[B3LYP] KLa4AlTi2O12 (P4/mmm): calculated E_gap = 4.34 eV
[r2SCAN meta-GGA] Zn3RuO5 (Pmn21): calculated E_gap = 0.00 eV
[HSE06 hybrid DFT] MnF (R-3m): calculated E_gap = 1.77 eV
[HSE06 hybrid DFT] ScAlO3 perovskite: calculated E_gap = 6.57 eV
[HSE06 hybrid DFT] Na6Cd2O2(O2)3 (P3m1): calculated E_gap = 1.84 eV
[r2SCAN meta-GGA] trigonal CaZnHf2N4 (No. 156): calculated E_gap = 0.00 eV
[DD-r2SCANH with spin-orbit coupling] orthorhombic Mg2NbN3 (No. 40): calculated E_gap = 3.26 eV
[r2SCAN meta-GGA] Mn5Ge (Cmmm): calculated E_gap = 0.00 eV
[HSE06 hybrid DFT] gamma-CuI (No. 216): calculated E_gap = 2.68 eV; vs measured: band gap 3.0 eV
[G0W0 with spin-orbit coupling] orthorhombic Bi2TeO6 (No. 64): calculated E_gap = 3.24 eV
[r2SCAN meta-GGA] monoclinic PrZn3WN5 (No. 4) (remark: 4f levels left out): calculated E_gap = 1.19 eV
[HSE06 hybrid DFT] K3AlF6 (Fm-3m): calculated E_gap = 8.71 eV